DFT results

When Ti4Co3 (P63/m, No. 176) is calculated with optB86b-vdW, the density of states within about 0.4 eV of the Fermi level is 0.729 states/eV per atom.

When Sr2SI2 (C2/m) is calculated with r2SCAN+D3(BJ), the shear modulus (Hill average) is 10.42 GPa, the Young's modulus (Hill average) is 26.43 GPa, the Poisson's ratio (Hill average) is 0.268, the elastic constant C11 is 44.51 GPa, the elastic constant C12 is 12.76 GPa and the elastic constant C13 is 9.41 GPa.